Simulation summary

1. monolayer WS2 with an adsorbed Fe_2 cluster, energetically preferred 3D or upright adsorption geometry: r2SCAN+rVV10 minimum intra-cluster Fe-Fe bond length 2.18 angstrom, shortest interatomic distance to S in the surface 2.22 angstrom, overall charge state of the cluster from Bader charge analysis 0.53 e, net spin magnetization of the cluster by Hirshfeld partitioning 6.1 Bohr magnetons, E_adh (vs. isolated cluster at its as-adsorbed geometry, positive if bound) 1.82 eV
2. cluster of 4 Fe atoms on the bare ZrN(100) surface, energetically preferred 3D or upright adsorption geometry: r2SCAN+rVV10 minimum intra-cluster Fe-Fe bond length 2.27 angstrom, shortest interatomic distance to N in the surface 1.87 angstrom, overall charge state of the cluster from Bader charge analysis -0.65 e, net spin magnetization of the cluster by Hirshfeld partitioning 10.8 Bohr magnetons, E_adh (vs. isolated cluster at its as-adsorbed geometry, positive if bound) 5.92 eV
3. Fe_4 cluster on the hydroxylated (-111) surface of monoclinic HfO2 with 2.3 nm⁻² terminal OH and 2.3 nm⁻² bridging OH, energetically preferred 3D or upright adsorption geometry: r2SCAN+rVV10 minimum intra-cluster Fe-Fe bond length 2.26 angstrom, shortest interatomic distance to O in the surface 1.92 angstrom, overall charge state of the cluster from Bader charge analysis 0.52 e, net spin magnetization of the cluster by Hirshfeld partitioning 10.7 Bohr magnetons, E_adh (vs. isolated cluster at its as-adsorbed geometry, positive if bound) 3.74 eV